titanium vanadium antimonide TiV5Sb2 (space group P-4m2), neutral H interstitial, 32-atom cell, from the pure elements | MACE-MPA-0 (machine-learned potential) | formation energy: -0.4 eV
Mg2ScZn9 intermetallic (space group C2/m), neutral Sc on the Mg site, 36-atom cell, from the pure elements | DFT-LDA (remark: doubtful: it includes the strain energy of another functional's geometry) | formation energy: -1.2 eV
CaNiGa6 (space group P4/mmm), neutral Ga vacancy (9-fold site), 32-atom cell, from the pure elements | DFT-LDA (remark: doubtful: it includes the strain energy of another functional's geometry) | formation energy: 1.4 eV
CaBaGeS4 (space group P2_1/m), neutral Ca vacancy, 56-atom cell, from the pure elements | PET-OMAD-S (machine-learned potential) | formation energy: 6.1 eV
ordered Si0.5Ge0.5 (space group Amm2), neutral Ge vacancy (next to 1 Ge and 3 Si), under +1.5% of biaxial strain in the (10-10) plane, 32-atom cell, Ge-rich | HSE06 hybrid DFT (remark: doubtful: it includes the strain energy of another functional's geometry) | formation energy: 3.2 eV
PdAu5In2 intermetallic (space group Pbam), neutral Au vacancy (site 2 of 3), 32-atom cell, from the pure elements | HSE06 hybrid DFT (remark: doubtful: it includes the strain energy of another functional's geometry) | formation energy: 0.3 eV
Zr2PdAu3 (space group P4mm), neutral Pd-on-Au antisite (next to 5 Au and 5 Zr), 24-atom cell, from the pure elements | r²SCAN+SOC | formation energy: -0.4 eV
Y2PdCu3Ga4 intermetallic (space group P-4m2), neutral Y vacancy, 30-atom cell, from the pure elements | HSE06 hybrid DFT (remark: doubtful: it includes the strain energy of another functional's geometry) | formation energy: 4.1 eV
hafnium platinum silicide HfPt2Si2 (space group I4/mmm), neutral Si vacancy, 25-atom cell, from the pure elements | PET-OMat-S (machine-learned potential) (remark: doubtful: it relaxed to a cell whose proportions differ from the given one's by over 8%) | formation energy: 1.0 eV
glaserite-type Rb1.5Na0.5RuO4, neutral Ru vacancy, 42-atom cell, from the pure elements | N12 (remark: doubtful: it includes the strain energy of another functional's geometry) | formation energy: 8.8 eV
Mn3TeO8 (space group P2), neutral O vacancy (site 1 of 4), 24-atom cell, from the pure elements | r2SCAN meta-GGA | formation energy: 2.8 eV
ScAg2GaS4 (space group I-4), neutral Sc vacancy, 32-atom cell, from the pure elements | HSE06 hybrid DFT (remark: doubtful: it includes the strain energy of another functional's geometry) | formation energy: 8.6 eV